[r²SCAN] In5GaAl2As8 in Amm2: energy of formation = -0.4 eV per atom